Computed values

Crystal; Symmetry; Functional; Bulk modulus [GPa]
Ba2SiP2; P21/c, no. 14; r²SCAN+rVV10; 43